Calculated properties

Mg₂TeS in Cm, No. 8 by HSE06 -> frequency of the highest optical mode at Γ in the computed cell 332.8 1/cm, energy relative to the composition-weighted average of MgTe and MgS in their P63mc forms 55.29 meV atom⁻¹
KAgF₂ in P6₃/mmc, No. 194 by r2SCAN+D4 -> ε(0) 7.4